gas-phase ion-pair formation e⁻ + Ru(CO)4(CNMe) → Ru(CO)4⁺ + CNMe⁻ (as loosely held pieces) + e⁻, CNMe: methyl isocyanide / PBE0-D3(BJ)//ωB97X-D3(BJ) (remark: not checked against measurements) / thermochemical reaction threshold ΔE(0 K) 9.50 eV
Ga(OAc)⁻ formation through loss of neutral OAc in DEA to gaseous Ga(OAc)2 / r2SCAN-D4//ωB97X-D3(BJ) (remark: not checked against measurements) / thermochemical reaction threshold ΔE(0 K) 2.10 eV
the gas-phase dissociative electron attachment e⁻ + TiCl2(OH)2 → TiCl2(OH) + OH⁻ / ωB97M-V//ωB97X-D3(BJ) (remark: not checked against measurements) / thermochemical reaction threshold ΔE(0 K) 2.50 eV
dissociative attachment process e + VO(OH) → O + V(OH)⁻ in the gas phase / ωB97M-V//ωB97X-D3(BJ) (remark: not checked against measurements) / thermochemical reaction threshold ΔE(0 K) 5.56 eV
dissociative electron attachment to gas-phase TaCl2Br yielding Cl⁻ and TaClBr / PBE0-D3(BJ)//ωB97X-D3(BJ) (remark: not checked against measurements; a ground state's spin is unsure) / thermochemical reaction threshold ΔE(0 K) 1.20 eV
gas-phase dissociative ionization e⁻ + SnH(NMe2)2 → SnH(NMe2)⁺ + NMe2 + 2 e⁻ / PBE0-D3(BJ)//ωB97X-D3(BJ) (remark: not checked against measurements) / thermochemical reaction threshold ΔE(0 K) 8.60 eV
the gas-phase dissociative ionization e⁻ + InCl2(OEt) → InCl(OEt) + Cl⁺ + 2 e⁻ / PBE0-D3(BJ)//ωB97X-D3(BJ) (remark: not checked against measurements) / thermochemical reaction threshold ΔE(0 K) 16.60 eV
the gas-phase dissociative electron attachment e⁻ + SiH2Me → SiH2 + CH3⁻ / PBE0-D3(BJ)//ωB97X-D3(BJ) (remark: not checked against measurements) / thermochemical reaction threshold ΔE(0 K) 3.00 eV
gas-phase dissociative ionization e⁻ + GeMe3(dmae) → GeMe3 + dmae⁺ (rearranged) + 2 e⁻, dmae: 2-dimethylaminoethoxo / r2SCAN-D4//ωB97X-D3(BJ) (remark: not checked against measurements) / thermochemical reaction threshold ΔE(0 K) 8.78 eV
dissociative electron attachment to gas-phase FCO yielding F⁻ and CO / PBE0-D3(BJ)//ωB97X-D3(BJ) (remark: not checked against measurements) / thermochemical reaction threshold ΔE(0 K) -1.42 eV
dissociative electron ionisation of an isolated ReOCl molecule giving neutral ReO, Cl⁺ and 2 outgoing electrons / PBE0-D3(BJ)//ωB97X-D3(BJ) (remark: not checked against measurements; a ground state's spin is unsure; lacks the spin-orbit correction) / thermochemical reaction threshold ΔE(0 K) 17.66 eV
the gas-phase dissociative electron attachment e⁻ + Mo(NtBu)F → MoF⁻ + NtBu / B2GP-PLYP-D3(BJ)//ωB97X-D3(BJ) (remark: not checked against measurements; a ground state's spin is unsure) / thermochemical reaction threshold ΔE(0 K) 4.34 eV
the gas-phase dissociative electron attachment e⁻ + GaI2 → GaI⁻ + I / B2GP-PLYP-D3(BJ)//ωB97X-D3(BJ) (remark: not checked against measurements) / thermochemical reaction threshold ΔE(0 K) 0.65 eV
the gas-phase ion-pair formation e⁻ + SeH(CF3) → Se(CF3)⁺ + H⁻ + e⁻ / r2SCAN-D4//ωB97X-D3(BJ) (remark: not checked against measurements) / thermochemical reaction threshold ΔE(0 K) 12.46 eV
gas-phase dissociative ionization e⁻ + ZrCp2Me → ZrCpMe + Cp⁺ + 2 e⁻ / ωB97M-V//ωB97X-D3(BJ) (remark: not checked against measurements) / thermochemical reaction threshold ΔE(0 K) 13.09 eV
the gas-phase ion-pair formation e⁻ + HfCpBr3 → HfBr3⁺ + Cp⁻ + e⁻ / r2SCAN-D4//ωB97X-D3(BJ) (remark: not checked against measurements) / thermochemical reaction threshold ΔE(0 K) 10.21 eV
the gas-phase dissociative electron attachment e⁻ + SeBr(NH2) → SeBr⁻ + NH2 / B2GP-PLYP-D3(BJ)//ωB97X-D3(BJ) (remark: not checked against measurements) / thermochemical reaction threshold ΔE(0 K) 0.09 eV
the gas-phase dissociative ionization e⁻ + Mo(NtBu)Cl → Mo(NtBu)⁺ + Cl + 2 e⁻ / PBE0-D3(BJ)//ωB97X-D3(BJ) (remark: not checked against measurements) / thermochemical reaction threshold ΔE(0 K) 10.92 eV
gas-phase ion-pair formation e⁻ + Rh(C5Me5) → Rh⁻ + C5Me5⁺ + e⁻ / ωB97M-V//ωB97X-D3(BJ) (remark: not checked against measurements; an atom's spin-orbit lowering may be too small) / thermochemical reaction threshold ΔE(0 K) 8.89 eV
the gas-phase dissociative ionization e⁻ + SnF(NH2)3 → Sn(NH2)3⁺ + F + 2 e⁻ / CCSD(T)//ωB97X-D3(BJ) (remark: not checked against measurements; a structure keeps a stray imaginary mode) / thermochemical reaction threshold ΔE(0 K) 11.70 eV
dissociative electron attachment to gas-phase GeI3 yielding I⁻ and GeI2 / CCSD(T)//ωB97X-D3(BJ) (remark: not checked against measurements) / thermochemical reaction threshold ΔE(0 K) -1.95 eV
gas-phase dissociative electron attachment e⁻ + SiF(OMe) → Si(OMe) + F⁻ / B2GP-PLYP-D3(BJ)//ωB97X-D3(BJ) (remark: not checked against measurements) / thermochemical reaction threshold ΔE(0 K) 3.10 eV
the gas-phase dissociative electron attachment e⁻ + SOCl2 → SCl2 + O⁻ / B2GP-PLYP-D3(BJ)//ωB97X-D3(BJ) (remark: not checked against measurements) / thermochemical reaction threshold ΔE(0 K) 2.95 eV
gas-phase dissociative ionization e⁻ + FeCp(CO)2 → Fe(CO)2 + Cp⁺ + 2 e⁻ / B2GP-PLYP-D3(BJ)//ωB97X-D3(BJ) (remark: not checked against measurements; spin-contaminated) / thermochemical reaction threshold ΔE(0 K) 12.18 eV
gas-phase dissociative ionization e⁻ + n-C3F7 → C3F6⁺ + F + 2 e⁻, parent molecule: heptafluoropropyl radical / PBE0-D3(BJ)//ωB97X-D3(BJ) (remark: not checked against measurements) / thermochemical reaction threshold ΔE(0 K) 12.77 eV
dissociative ionization channel e⁻ + CF3OCHF2 → CHF2O⁺ + CF3 + 2e⁻ (gas phase, rearranged cation), parent molecule: difluoromethyl trifluoromethyl ether / PBE0-D3(BJ)//ωB97X-D3(BJ) / thermochemical reaction threshold ΔE(0 K) 11.61 eV
the gas-phase ion-pair formation e⁻ + BCl2(OPh) → BCl(OPh)⁺ + Cl⁻ + e⁻ / ωB97M-V//ωB97X-D3(BJ) (remark: not checked against measurements) / thermochemical reaction threshold ΔE(0 K) 8.05 eV
gas-phase dissociative electron attachment e⁻ + SnMe3(NHMe) → SnMe3⁻ + NHMe / PBE0-D3(BJ)//ωB97X-D3(BJ) (remark: not checked against measurements) / thermochemical reaction threshold ΔE(0 K) 1.35 eV
polar dissociation of an isolated TaS2 molecule to TaS⁺ and S⁻ by electron impact / ωB97M-V//ωB97X-D3(BJ) (remark: not checked against measurements; a ground state's spin is unsure) / thermochemical reaction threshold ΔE(0 K) 10.57 eV
the gas-phase dissociative electron attachment e⁻ + In(C5Me5)Me → InMe + C5Me5⁻ / PBE0-D3(BJ)//ωB97X-D3(BJ) (remark: not checked against measurements) / thermochemical reaction threshold ΔE(0 K) -0.25 eV
polar dissociation of an isolated WFCl5 molecule to WCl5⁺ and F⁻ by electron impact / PBE0-D3(BJ)//ωB97X-D3(BJ) (remark: not checked against measurements) / thermochemical reaction threshold ΔE(0 K) 9.04 eV
the gas-phase dissociative electron attachment e⁻ + AlH(SiMe3) → Al(SiMe3)⁻ + H / PBE0-D3(BJ)//ωB97X-D3(BJ) (remark: not checked against measurements) / thermochemical reaction threshold ΔE(0 K) 1.68 eV